compound & system & method & remark & nearest nonbonded approach of adsorbate N to surface O [Å] & largest adsorption-induced change in N-N bond length [Å] \\
\hline
N2 adsorbed on amorphous SiO2 with 4.1 Si-CH3 per nm² & coverage 0.69 per nm², intact & r2SCAN+rVV10 & one small patch, and a learned potential made the glass & 3.16 & 0.001 \\